First-principles data

Formula	System	Functional	Remark	Shortest bond length Si-Ni [Å]	Longest bond length Si-Ni [Å]	Bond length Si-Si [Å]	Bond length Si-O (to the adsorbate) [Å]
bare Pnma-NiSi(010) (shortest cell edge along b)	surface Si atom (bonded to 4 Ni and Si, and to O of the adsorbate; 0.1 Å above the adsorbate-free surface's top heavy atom) beside intact adsorbed O2, surface concentration Γ = 0.89 nm⁻²	r2SCAN+rVV10	the thin slab distorts; the surface is metastable, as it has a lower form; at best metastable, as a reacted form is lower	2.29	2.41	2.49	1.69